First-principles data

Within r2SCAN + Landauer transport, the Σ3 (111) symmetric tilt grain boundary about the [1-10] axis in CsCl-type RuAl, with Ti substituting for Ru (solute coverage of 1.62 nm⁻²) (remark: this method missed its lab check on pure metals' clean boundaries; may not be converged) is found to have a specific resistance added to the clean boundary's of 0.3 fΩ m², a specific resistance of 1.80 fΩ m², a mean electron reflection probability of 71.4 % and a Landauer conductance per area of 0.3970 ×10¹⁵ S/m².
Al impurity at the bcc Mo Σ5 (310)[001] symmetric tilt GB (substitutional at Mo site, 6.37 solute atoms/nm²) was studied in LAK + Landauer transport (remark: the same calculation in r2SCAN missed its lab check on pure metals' clean boundaries; the solute changed the boundary's structure; may not be converged), where its specific resistance added to the clean boundary's equals 0.993 fΩ m², its specific resistance equals 1.70 fΩ m², its mean electron reflection probability equals 66.8 % and its Landauer conductance per area equals 0.3937 ×10¹⁵ S/m².
Within r2SCAN + Landauer transport, P on the Si sublattice at the (011) twin in C54 TiSi2 (3.53 at./nm² of solute, a < b < c) (remark: this method missed its lab check on pure metals' clean boundaries; the solute hardly binds there; the solute's site lies off the boundary plane; may not be converged) is found to have a specific resistance added to the clean boundary's of 0.172 fΩ m², a specific resistance of 0.998 fΩ m², a mean electron reflection probability of 37.9 % and a Landauer conductance per area of 0.3798 ×10¹⁵ S/m².
Within LAK + Landauer transport, the N-doped (11-21)[1-100] symmetric tilt grain boundary in hcp Ru (interstitial solute, areal density 4.77 nm⁻²) (remark: the same calculation in r2SCAN missed its lab check on pure metals' clean boundaries; the solute changed the boundary's structure; may not be converged) is found to have a specific resistance added to the clean boundary's of 0.159 fΩ m², a specific resistance of 0.557 fΩ m², a mean electron reflection probability of 46.7 % and a Landauer conductance per area of 0.8386 ×10¹⁵ S/m².
Within PBEsol + Landauer transport, Si_Ni at the Σ7 (321)[-111] STGB in CsCl-type NiAl (solute coverage of 3.26 nm⁻²) (remark: the same calculation in r2SCAN missed its lab check on pure metals' clean boundaries; the solute changed the boundary's structure; may not be converged) is found to have a specific resistance added to the clean boundary's of 0.179 fΩ m², a specific resistance of 0.889 fΩ m², a mean electron reflection probability of 48.3 % and a Landauer conductance per area of 0.5429 ×10¹⁵ S/m².
the interstitially F-doped (101)[010] STGB in theta-phase CuAl2 (solute coverage of 4.34 nm⁻²) was studied in LAK + Landauer transport (remark: the same calculation in r2SCAN missed its lab check on pure metals' clean boundaries; a lower structure of the clean boundary exists; the solute changed the boundary's structure; may not be converged), where its specific resistance added to the clean boundary's equals 0.485 fΩ m², its specific resistance equals 1.16 fΩ m², its mean electron reflection probability equals 52.7 % and its Landauer conductance per area equals 0.4533 ×10¹⁵ S/m².
Al at the Σ3 (111)[1-10] symmetric tilt grain boundary (coherent twin) in fcc Ir (substituting for Ir, 1.3 solute atoms per nm²) was studied in r2SCAN + Landauer transport (remark: this method missed its lab check on pure metals' clean boundaries; may not be converged), where its specific resistance added to the clean boundary's equals 0.108 fΩ m², its specific resistance equals 0.206 fΩ m², its mean electron reflection probability equals 28.0 % and its Landauer conductance per area equals 1.362 ×10¹⁵ S/m².
Within PBEsol + Landauer transport, Ni-decorated Σ11 (113)[1-10] STGB of FCC Cu (substitutional at Cu site, 1.18 solute atoms/nm²) (remark: the same calculation in r2SCAN missed its lab check on pure metals' clean boundaries; the solute hardly binds there; the solute's site lies off the boundary plane; may not be converged) is found to have a specific resistance added to the clean boundary's of 0.016 fΩ m², a specific resistance of 0.0811 fΩ m², a mean electron reflection probability of 8.44 % and a Landauer conductance per area of 1.040 ×10¹⁵ S/m².
Si substituting for Ni at the (011) twin boundary in MnP-type NiSi (1.51 solute atoms per nm²) was studied in LAK + Landauer transport (remark: the same calculation in r2SCAN missed its lab check on pure metals' clean boundaries; may not be converged), where its specific resistance added to the clean boundary's equals -0.050 fΩ m², its specific resistance equals 1.84 fΩ m², its mean electron reflection probability equals 50.7 % and its Landauer conductance per area equals 0.2758 ×10¹⁵ S/m².
C impurity at an interstitial site in the Σ75 asymmetric GB of fcc Rh, θ = 52.2°, (3 -4 0)/(2 -11 10) (position 128 in the MLIP stability order of 141 sites (most stable = 1), coverage of 0.92 solute atoms per nm²) was studied in PBEsol + Landauer transport (remark: the same calculation in r2SCAN missed its lab check on pure metals' clean boundaries), where its specific resistance added to the clean boundary's equals 0.052 fΩ m², its specific resistance equals 0.475 fΩ m², its mean electron reflection probability (incident from the (3 -4 0) grain) equals 52.7 %, its mean electron reflection probability (incident from the (2 -11 10) grain) equals 52.1 % and its Landauer conductance per area equals 1.102 ×10¹⁵ S/m².
Within r2SCAN + Landauer transport, interstitial N at the Σ3 (112)[1-10] symmetric tilt grain boundary in L12 Al3Sc (solute coverage of 1.22 nm⁻²) (remark: this method missed its lab check on pure metals' clean boundaries; may not be converged) is found to have a specific resistance added to the clean boundary's of 0.19 fΩ m², a specific resistance of 1.97 fΩ m², a mean electron reflection probability of 52.5 % and a Landauer conductance per area of 0.2668 ×10¹⁵ S/m².
interstitial H at the Σ5 (310)[001] symmetric tilt grain boundary in fluorite CoSi2 (1.12 solute atoms per nm²) was studied in LAK + Landauer transport (remark: the same calculation in r2SCAN missed its lab check on pure metals' clean boundaries; a lower structure may exist; may not be converged), where its specific resistance added to the clean boundary's equals 0.17 fΩ m², its specific resistance equals 2.64 fΩ m², its mean electron reflection probability equals 67.5 % and its Landauer conductance per area equals 0.2558 ×10¹⁵ S/m².